{"formula": "Ti3GeO8", "sg": "C222", "xc": "GGA-PBEsol", "mean lattice thermal conductivity at 300 K [W/(m K)]": 11.42, "mean lattice thermal conductivity at 300 K with a single isotope of each element [W/(m K)]": 11.49}
{"formula": "RuCu4Al5", "sg": "P4/m", "xc": "LDA", "volume [Å³ per atom]": 12.6}
{"formula": "Pd3Al", "sg": "P4/mbm", "xc": "GGA-PBEsol", "bulk modulus [GPa]": 185}
{"formula": "alpha-iron disilicide", "case": "ε = +2% along [001], all other strain components zero", "xc": "rVV10", "calculated band gap [eV]": 0.00, "lab value": "unstrained FeSi2 (Cmce): band gap = 0.87 eV (direct, optical absorption)"}
{"formula": "YTeBr", "sg": "Pmmn", "case": "+2% biaxial strain parallel to (001), zero out-of-plane strain", "xc": "LDA", "calculated smallest direct gap [eV]": 1.491}
{"formula": "TaCoIr2", "sg": "I-4m2", "xc": "r²SCAN", "lowest optical phonon at the zone centre (negative if imaginary) [cm⁻¹]": 110.5}
{"formula": "NaBaLaCl6", "sg": "P3", "xc": "HSE", "volume [Å³ per atom]": 26.4}
{"formula": "MoSi2-type Au2Al", "sg": "I4/mmm", "case": "+2% biaxial strain in the (110) plane", "xc": "GGA-PBEsol", "remark": "doubtful", "energy relative to the unstrained cell [meV/atom]": 7.018}
{"formula": "TaNiCu2", "sg": "P4/mmm", "xc": "HISS", "lowest optical phonon at the zone centre (negative if imaginary) [cm⁻¹]": 128.8}
{"formula": "Cs2RbAsF6", "sg": "Fm-3m", "xc": "GGA-PBEsol", "remark": "without LO-TO splitting", "top optical phonon [cm⁻¹]": 473}
{"formula": "ZrVN", "sg": "P3m1", "xc": "GGA-PBEsol", "energy of formation [eV per atom]": -1.05}
{"formula": "Cs2RuBrCl5", "sg": "I4mm", "xc": "GGA-PBEsol", "energy of formation [eV per atom]": -1.31}
{"formula": "OsPdAs", "sg": "F-43m", "xc": "HSE", "density of states within about 0.2 eV of the Fermi level [states/eV per atom]": 0.323, "mean Fermi velocity [10⁵ m/s]": 9.358}
{"formula": "Sc2O2BrI", "sg": "P4mm", "xc": "rev-vdW-DF2", "density [g/cm³]": 4.669, "mean distance to the nearest neighbour [Å]": 2.442, "lattice constant a [Å]": 3.667, "lattice constant c [Å]": 8.692, "mean distance from the Sc site to its 4 nearest neighbours [Å]": 2.094}
{"formula": "GaAl2B2Sb5", "sg": "Imm2", "xc": "r²SCAN", "remark": "doubtful: the gap is so narrow that the bands may be inverted", "mean electron mass [electron masses]": 0.26}
{"formula": "C15 TaV2", "sg": "Fd-3m", "case": "-3% uniaxial strain along [110], other dimensions held", "xc": "PET-OMat-S (machine-learned potential)", "energy relative to the unstrained cell [meV/atom]": 10.57, "uniaxial stress, positive in tension [GPa]": -7.685}